HfO2 (space group Pca21), C on O's site next to Si on Hf's site, charge +4, at a 4-fold site of O, C1 symmetry; HSE06 at r2SCAN's lattice; mean distance from C to 2 O neighbours (for the defect's C): 1.271 Å; mean distance from Si to 2 O neighbours (for the defect's Si): 1.661 Å